Calculated properties

* interstitial Na near the interface of SiO2 on Si3N4, 4.4 Å into the amorphous Si3N4 from interface 2, bonded to 4 N at charge +1, bonded to 4 N at charge -1: HISS (remark: one site in one model; a metastable level in HSE06; the same calculation in HSE06 missed its lab check) +1/0 trap level above the valence band edge of amorphous Si3N4 3.45 eV, 0/-1 trap level above the valence band edge of amorphous Si3N4 2.16 eV